| Compound | Space group | System | Functional | Remark | Result |
|---|---|---|---|---|---|
| MoP | P-6m2, hexagonal | freestanding (10-10) thin film (t = 0.84 nm), 6-atomic-layer slab, asymmetric termination, ordered N adsorption on the P-terminated top side at a coverage of 9.7 × 10¹⁴ atoms/cm² | PBEsol on rescaled r2SCAN geometries | - | N(EF) per atom of the conductor 0.384 states/(eV atom) |
| α-cristobalite SiO2(101) slab with single (Q3) silanols at a coverage of 4.9 nm⁻² | - | surface O atom (bonded to Si, and to Mo of the adsorbate; 0.3 Å below the adsorbate-free surface's top heavy atom) beside the adsorbed product of the step O-MoCl3(OH)* + H2O → O-MoCl2(OH)2* + HCl (earlier: MoCl5 binds at O-H and loses Cl as HCl, then H2O replaces the grafted group's Cl with OH, releasing HCl), surface coverage 0.61 nm⁻² | PBEsol ΔSCF on r2SCAN+rVV10 geometries | its lab check passed, but had no case like this; the product may have lower forms | binding energy Eb of the oxygen 1s level with respect to the vacuum level of the surface without adsorbates (calibrated to one measured line) 538.24 eV; O 1s binding energy shift relative to the substrate peak 0.30 eV |
| alpha-Al2O3 | R-3c, rhombohedral | Ge incorporated on the Al sublattice | HSE06 hybrid DFT | a further charge may be stable; this method missed its lab check | upper limit of the stable charge-state range 1 e; lower limit of the stable charge states -3 e |
| amorphous In-Ga-Zn oxide (In:Ga:Zn = 5:1:3) | - | O atom (bonded to 2 In and 1 Ga; 2.62 Å from the defect) at an O vacancy (charge +2; the missing O was bonded to 3 In and 1 Ga; nearest metals In at 2.3 Å, In at 2.3 Å, Ga at 2.5 Å, In at 2.6 Å and In at 3.4 Å) | r2SCAN meta-GGA | such values missed their lab check; a learned potential made the glass; the sign means little, as η is near 1 | ¹⁷O QCC (C_Q) 4.40 MHz; electric-field-gradient (EFG) asymmetry η 0.98 |
| hydrogenated amorphous silicon carbonitride (SiCN:H) with 39% H (modelled as Si36N22C28H54) | - | one Kr atom | rev-vdW-DF2 on r2SCAN+rVV10 geometries | not checked against measurements; the glass is a bond-switching model | median lowest-site insertion energy E_ins (5 cells, free-gas reference, negative = bound) -0.23 eV |
| (111)/(010) interphase boundary between fcc aluminum and MnP-structure NiSi | - | stack given from the bottom upwards, 4:1 matched surface cells, coherency strain up to 2.2%, azimuthal misorientation 14° between successive crystals' close-packed rows | DFT (PBEsol) | the same calculation in r2SCAN missed its lab check; an idealized interface | work of adhesion of NiSi on Al 2.75 J m⁻² |
| Zr5Pb3 | P63/mcm, hexagonal | r2SCAN lattice parameters and atomic positions | LAK | - | specific Sharvin conductance, (0001) plane 0.320 ×10¹⁵ S/m²; specific Sharvin conductance, (10-10) plane 0.208 ×10¹⁵ S/m²; specific Sharvin conductance, (11-20) plane 0.211 ×10¹⁵ S/m²; specific Sharvin conductance, (10-11) plane 0.291 ×10¹⁵ S/m² |
| gas-phase reaction SnMe3(OEt) → SnMe2(OEt) + Me | - | - | PBE0-D3(BJ) | - | r(Sn-C), leaving ligand, reactant geometry 2.142 angstrom; total bond order to the leaving ligand (Wiberg-Mayer analysis) 0.85; relaxed bond stiffness (inverse compliance) of the bond being cleaved 213 N/m; net Bader charge on the leaving group in the reactant -0.38 e; electronic dissociation energy to frozen fragments 327 kJ/mol |
| gaseous ReF2 | - | name: rhenium difluoride | r2SCAN-D4//ωB97X-D3(BJ) | the doublet is spin-contaminated, so the true gap may differ much | electronic energy of the S = 1/2 state with respect to the S = 5/2 state 0.57 eV |
| non-crystalline In–Ga–Zn oxide with [In]:[Ga]:[Zn] = 4:1:1 | - | O atom (neighbours Ga at 1.83 Å (which has 5 O), Zn at 1.94 Å (5 O), Zn at 2.10 Å (5 O), In at 2.17 Å (6 O)), defect-free, melt-quenched sample 2, broadened by 1 eV, energy scale aligned to the experimental peak of ZnO | r2SCAN with a full core hole | such values missed their lab check; a learned potential made the glass | photon energy at which the O K-edge absorption cross section first reaches 0.25 Mb 532.11 eV; O K-edge XAS centroid (528–548 eV) 539.18 eV; photon energy of the 1st of 3 absorption maxima at the oxygen K edge 533.7 eV; photon energy of O K-edge absorption peak 2 of 3 535.7 eV; hν at O K-edge XAS peak 3 of 3 542.0 eV |
| zinc-blende GaAs | - | Na interstitial, charge state +1, free-carrier scattering neglected | PBEsol (partly with r2SCAN force constants) + T-matrix and Boltzmann transport | the same calculation in r2SCAN missed its lab check on dopants that give free carriers; the defect's scattering is probably a little low | n_defect for a 10% reduction in κL at room temperature 3.1e+19 cm⁻³; n_defect for a 50% reduction in κL at room temperature 5.9e+20 cm⁻³ |
| hydroxylated m-ZrO2(-111), bridging OH coverage 4.5 nm⁻² | - | H2O adsorbed on a full inhibitor layer of butylphosphonic acid (bound by BuPO3H2 + OH* → PC4H10O3* + H2O; 4.5 per nm²), lateral cell area: 1.33 nm² | HSE06-D3(BJ)//r2SCAN+rVV10 | r2SCAN+rVV10 missed its lab check on layers' densities and losses; the reference surface relaxed to a lower form | molecular ΔE_ads (negative for binding) -0.35 eV |